compound, case, method, remark, quadrupole coupling C_Q of ⁶⁷Zn [MHz], field-gradient asymmetry η
InGaZnO4 (amorphous), "Zn atom (bonded to 4 O; 3.97 Å from the defect) at interstitial H (charge -1; as a hydroxyl; nearest metals Zn at 2.5 Å, Ga at 2.6 Å, Ga at 2.6 Å, Zn at 2.7 Å and In at 3.0 Å)", DFT (r2SCAN), "such values missed their lab check; a learned potential made the glass; it may ionize in a larger cell; metals trap two of the electrons, and in HSE06 such forms are almost never as stable as charge +1; includes a lasting rearrangement of the glass", 19.3, 0.41